AlH2Cp adsorbed on Al/Ni-terminated NiAl(110)
functional: rev-vdW-DF2
remark: some starts fell apart, so it may be short-lived
minimum bond length from adsorbed-species aluminum to surface nickel: 2.35 Å
shortest bond from adsorbate Al to surface Al: 2.84 Å
minimum bond length from adsorbed-species hydrogen to surface nickel: 1.54 Å
longest carbon-carbon bond length in the adsorbate: 1.46 Å
max. Al-C bond length (adsorbate): 2.13 Å
max. Al-H bond length (adsorbate): 1.91 Å